gaseous SiH2(CH3)2 was studied in PBE0-D3(BJ), where its C-H distance equals 1.09 Å, its Si-C distance equals 1.87 Å and its Si-H distance equals 1.49 Å. gaseous CHCl2Br⁻ (doublet, in loosely held pieces, anion of: bromodichloromethane) was studied in ωB97X-D3(BJ), where its C-H distance equals 1.097 Å, its shortest C-Cl distance equals 1.706 Å and its C-Br distance equals 3.518 Å. gaseous CH3CCC(CH3)O was studied in PBE0-D3(BJ), where its C-H distance equals 1.09 Å, its shortest C-C distance equals 1.200 Å, its longest C-C distance equals 1.50 Å and its C-O distance equals 1.21 Å. the reactant complex of the gas-phase abstraction Ti(N(CH3)2)4 + H → Ti(CH3NCH2)(N(CH3)2)3 + H2 (spin-1/2 state) was studied in ωB97X-D3(BJ), where its C-H distance (bond that the reaction breaks) equals 1.10 Å, its C-H Mayer bond order (bond that the reaction breaks) equals 0.94, its H-H distance (bond that the reaction forms) equals 2.34 Å and its H-H Mayer bond order (bond that the reaction forms) equals 0.00. Within ωB97X-D3(BJ), gaseous CHClBr (name: bromochloromethyl radical) is found to have a C-H distance of 1.080 Å, a C-Cl distance of 1.688 Å, a C-Br distance of 1.848 Å, a Br-C-Cl angle of 119 degrees, a Br-C-H angle of 118 degrees and a Cl-C-H angle of 118 degrees. Within ωB97X-D3(BJ), the transition state of the gas-phase abstraction Ru(dmbd)(CO)3 + H → Ru(CH3C(CH2)C(CH2)CH2)(CO)3 + H2 (doublet path; dmbd: 2,3-dimethylbutadiene) is found to have a C-H distance (breaking bond) of 1.33 Å, a C-H Mayer bond order (breaking bond) of 0.50, a H-H distance (forming bond) of 0.96 Å and a H-H Mayer bond order (forming bond) of 0.49. gaseous CHF2Br⁻ (doublet, in loosely held pieces, anion of: bromodifluoromethane) was studied in ωB97X-D3(BJ), where its C-H distance equals 1.103 Å, its shortest C-F distance equals 1.343 Å and its C-Br distance equals 3.569 Å. gaseous CHBrI2 (name: bromodiiodomethane) was studied in ωB97X-D3(BJ), where its C-H distance equals 1.082 Å, its C-Br distance equals 1.915 Å, its C-I distance (center to ligand) equals 2.110 Å, its Br-C-H angle equals 107 degrees, its Br-C-I angle equals 112 degrees and its H-C-I angle equals 107 degrees. Within ωB97X-D3(BJ), the reactant complex of the gas-phase abstraction Nb((CH3)3CN)(N(CH3)2)3 + H → Nb(CH3C(CH2)(CH3)N)(N(CH3)2)3 + H2 (spin-1/2 state) is found to have a C-H distance (bond that the reaction breaks) of 1.10 Å, a C-H Mayer bond order (bond that the reaction breaks) of 0.96, a H-H distance (bond that the reaction forms) of 2.99 Å and a H-H Mayer bond order (bond that the reaction forms) of 0.00. the transition state of the gas-phase abstraction Cu(dmap)2 + H → Cu(CH3N(CH2)CH2CH(CH3)O)(dmap) + H2 (singlet path; dmap: 1-dimethylamino-2-propoxide) was studied in ωB97X-D3(BJ) (remark: spin-contaminated), where its C-H distance (breaking bond) equals 1.55 Å, its C-H Mayer bond order (breaking bond) equals 0.35, its H-H distance (forming bond) equals 0.90 Å and its H-H Mayer bond order (forming bond) equals 0.53. Within ωB97X-D3(BJ), the gas-phase abstraction Ir(EtCp)(cod) + OH → Ir(cyclo[CH2CH2CHCHCH2CHCHCH])(EtCp) + H2O (cod: 1,5-cyclooctadiene) is found to have a C-H distance (reacting bond in the first reactant) of 1.10 Å, a C-H Mayer bond order (reacting bond in the first reactant) of 0.94, a Hirshfeld charge on the Ir in the first reactant of 0.19 e and a Hirshfeld charge on the C at the reaction site in the first reactant of -0.08 e. Within PBE0-D3(BJ), gaseous C2H6 is found to have a C-H distance of 1.09 Å and a C-C distance of 1.52 Å. Within ωB97X-D3(BJ), the transition state of the gas-phase abstraction Ir(acac)(CO)2 + NH2 → Ir(CH3C(O)CHC(CH2)O)(CO)2 + NH3 (doublet path; acac: acetylacetonate) is found to have a C-H distance (breaking bond) of 1.29 Å, a C-H Mayer bond order (breaking bond) of 0.58, a N-H distance (forming bond) of 1.31 Å and a N-H Mayer bond order (forming bond) of 0.48. the transition state of the gas-phase abstraction Ru(PhEt)(chd) + H → Ru(cyclo[C(CH2CH2)CHCHCHCHCH])(chd) + H2 (doublet path; PhEt: ethylbenzene, chd: 1,3-cyclohexadiene) was studied in ωB97X-D3(BJ), where its C-H distance (breaking bond) equals 1.40 Å, its C-H Mayer bond order (breaking bond) equals 0.43, its H-H distance (forming bond) equals 0.92 Å and its H-H Mayer bond order (forming bond) equals 0.57. Within ωB97X-D3(BJ), gaseous CH2Cl⁺ (singlet, cation of: chloromethyl radical) is found to have a C-H distance (center to ligand) of 1.091 Å, a C-Cl distance of 1.586 Å, a Cl-C-H angle of 119 degrees and a H-C-H angle of 121 degrees. Within ωB97X-D3(BJ), the abstraction reaction AlH(CH3)2 + NH2 → AlH(CH2)(CH3) + NH3 in the gas phase is found to have a C-H distance (reacting bond in the first reactant) of 1.11 Å, a C-H Mayer bond order (reacting bond in the first reactant) of 0.93, a Hirshfeld charge on the Al in the first reactant of 0.55 e and a Hirshfeld charge on the C at the reaction site in the first reactant of -0.32 e. Within ωB97X-D3(BJ), the reactant complex of the gas-phase abstraction Rh(acac)(cod) + H → Rh(cyclo[CH2CH2CHCHCH2CHCHCH])(acac) + H2 (doublet; acac: acetylacetonate, cod: 1,5-cyclooctadiene) is found to have a C-H distance (bond that the reaction breaks) of 1.10 Å, a C-H Mayer bond order (bond that the reaction breaks) of 0.94, a H-H distance (bond that the reaction forms) of 2.47 Å and a H-H Mayer bond order (bond that the reaction forms) of 0.00. the transition state of the gas-phase abstraction Mo((CH3)3CN)2(N(CH3)2)2 + H → Mo(CH3C(CH2)(CH3)N)((CH3)3CN)(N(CH3)2)2 + H2 (doublet path) was studied in ωB97X-D3(BJ), where its C-H distance (breaking bond) equals 1.41 Å, its C-H Mayer bond order (breaking bond) equals 0.42, its H-H distance (forming bond) equals 0.92 Å and its H-H Mayer bond order (forming bond) equals 0.57. Within ωB97X-D3(BJ), the Al(C2H5)3···OH pre-reaction complex for gas-phase abstraction leading to Al(CH3CH)(C2H5)2 + H2O (spin-1/2 state) is found to have a C-H distance (bond that the reaction breaks) of 1.10 Å, a C-H Mayer bond order (bond that the reaction breaks) of 0.93, a O-H distance (bond that the reaction forms) of 3.04 Å and a O-H Mayer bond order (bond that the reaction forms) of 0.00. gaseous CH2CHI was studied in PBE0-D3(BJ), where its C-H distance equals 1.08 Å, its C-C distance equals 1.32 Å and its C-I distance equals 2.08 Å. the transition state of the gas-phase abstraction Ru(Me-amd)2(CO)2 + H → Ru(CH3NC(CH3)NCH2)(Me-amd)(CO)2 + H2 (doublet path; Me-amd: N,N'-dimethylacetamidinate) was studied in ωB97X-D3(BJ), where its C-H distance (breaking bond) equals 1.22 Å, its C-H Mayer bond order (breaking bond) equals 0.69, its H-H distance (forming bond) equals 1.15 Å and its H-H Mayer bond order (forming bond) equals 0.26. the reactant complex of the gas-phase abstraction Ir(MeCp)(chd) + O → Ir(cyclo[C(CH2)CHCHCHCH])(chd) + OH (triplet; chd: 1,3-cyclohexadiene) was studied in ωB97X-D3(BJ), where its C-H distance (bond that the reaction breaks) equals 1.10 Å, its C-H Mayer bond order (bond that the reaction breaks) equals 0.94, its O-H distance (bond that the reaction forms) equals 3.11 Å and its O-H Mayer bond order (bond that the reaction forms) equals 0.00. the reactant complex of the gas-phase abstraction Ir(acac)(cod) + H → Ir(cyclo[CH2CH2CHCHCH2CHCHCH])(acac) + H2 (doublet; acac: acetylacetonate, cod: 1,5-cyclooctadiene) was studied in ωB97X-D3(BJ), where its C-H distance (bond that the reaction breaks) equals 1.10 Å, its C-H Mayer bond order (bond that the reaction breaks) equals 0.94, its H-H distance (bond that the reaction forms) equals 2.69 Å and its H-H Mayer bond order (bond that the reaction forms) equals 0.00. Within ωB97X-D3(BJ), the reactant complex of the gas-phase abstraction Al(CH3CH(CH3)O)(CH3)2 + CH3 → Al(CH3CH(CH3)O)(CH2)(CH3) + CH4 (spin-1/2 state) is found to have a C-H distance (bond that the reaction breaks) of 1.10 Å, a C-H Mayer bond order (bond that the reaction breaks) of 0.93, a C-H distance (bond that the reaction forms) of 3.38 Å and a C-H Mayer bond order (bond that the reaction forms) of 0.00. gaseous SiI3CH3 was studied in PBE0-D3(BJ), where its C-H distance equals 1.09 Å, its Si-C distance equals 1.85 Å and its Si-I distance equals 2.44 Å. Within ωB97X-D3(BJ), the reactant complex of the gas-phase abstraction Ru(cymene)(chd) + H → Ru(cyclo[C(C(CH3)2)CHCHC(CH3)CHCH])(chd) + H2 (doublet; chd: 1,3-cyclohexadiene, cymene: p-cymene) is found to have a C-H distance (bond that the reaction breaks) of 1.10 Å, a C-H Mayer bond order (bond that the reaction breaks) of 0.93, a H-H distance (bond that the reaction forms) of 3.94 Å and a H-H Mayer bond order (bond that the reaction forms) of 0.00. Within ωB97X-D3(BJ), the reactant complex (RC) for CH3CH2OH + Si(O)(OSiH3)3 → CH2CH2OH + Si(OH)(OSiH3)3 in the gas phase (doublet; second reactant: a molecular model of a non-bridging oxygen, which is an Si-O radical; surface modeled: silica) is found to have a C-H distance (bond that the reaction breaks) of 1.10 Å, a C-H Mayer bond order (bond that the reaction breaks) of 0.96, a O-H distance (bond that the reaction forms) of 2.77 Å and a O-H Mayer bond order (bond that the reaction forms) of 0.00. Within ωB97X-D3(BJ), gaseous CHFCl2 (name: dichlorofluoromethane) is found to have a C-H distance of 1.087 Å, a C-F distance of 1.350 Å, a C-Cl distance (center to ligand) of 1.758 Å, a Cl-C-Cl angle of 111 degrees, a Cl-C-F angle of 109 degrees and a Cl-C-H angle of 109 degrees. Within ωB97X-D3(BJ), gaseous CH2FI (name: fluoroiodomethane) is found to have a C-H distance (center to ligand) of 1.088 Å, a C-F distance of 1.366 Å, a C-I distance of 2.128 Å, a smallest F-C-H angle of 109 degrees, a largest F-C-H angle of 110 degrees and a F-C-I angle of 111 degrees. Within ωB97X-D3(BJ), the reactant complex of the gas-phase abstraction Ti(N(CH3)2)3Cp + H → Ti(CH3NCH2)(N(CH3)2)2Cp + H2 (spin-1/2 state) is found to have a C-H distance (bond that the reaction breaks) of 1.11 Å, a C-H Mayer bond order (bond that the reaction breaks) of 0.94, a H-H distance (bond that the reaction forms) of 2.97 Å and a H-H Mayer bond order (bond that the reaction forms) of 0.00. the transition state of the gas-phase abstraction Ru(PhEt)(chd) + CH3 → Ru(cyclo[CH2CHCHCHCHCH])(PhEt) + CH4 (doublet path; PhEt: ethylbenzene, chd: 1,3-cyclohexadiene) was studied in ωB97X-D3(BJ), where its C-H distance (breaking bond) equals 1.27 Å, its C-H Mayer bond order (breaking bond) equals 0.56, its C-H distance (forming bond) equals 1.43 Å and its C-H Mayer bond order (forming bond) equals 0.48. Within ωB97X-D3(BJ), the pre-reactive complex of the abstraction In(CH3)3 + Cl → In(CH2)(CH3)2 + HCl in the gas phase (spin-1/2 state) is found to have a C-H distance (bond that the reaction breaks) of 1.09 Å, a C-H Mayer bond order (bond that the reaction breaks) of 0.96, a Cl-H distance (bond that the reaction forms) of 3.37 Å and a Cl-H Mayer bond order (bond that the reaction forms) of 0.00.